First-principles data

DFT-r2SCAN predicts that orthorhombic Ga2In2P3As [Cmm2] (P1 order) has an energy relative to the Cmm2 order of 0.002 meV/atom.
SCAN0 predicts that tetragonal InGa3P2Sb2 [I-4m2] (remark: doubtful: it includes the strain energy of another functional's geometry) has an energy relative to the Cmm2 order of 16.98 meV/atom.
DFT-r2SCAN predicts that cubic In2Ga2PAs3 [F-43m] has an energy relative to the Cmm2 order of 13.38 meV/atom.
DFT (LDA) gives monoclinic In3AlP2Sb2 [C2] (remark: doubtful: it includes the strain energy of another functional's geometry) an energy relative to the Cmm2 order of 5.292 meV/atom.